DFT results

formula & space group & theory & elongation of the Wulff shape & flatness of the minimum-surface-energy crystal shape & surface area fraction of the dominant form on the equilibrium crystal shape [%] & ⟨γ⟩_Wulff [J/m2] & formation energy of a 5 nm nanoparticle [eV per atom] & equilibrium crystal shape (ECS) sphericity Ψ \\
\hline
1T-CrTe$_2$ & - & r2SCAN+rVV10 & 1 & 2.32 & 42 & 0.49 & -0.253 & 0.85 \\
InBa$_2$O$_3$Br & P4/nmm, #129 & DFT (r2SCAN) & 1 & 7.01 & 79 & 0.21 & -2.431 & 0.52 \\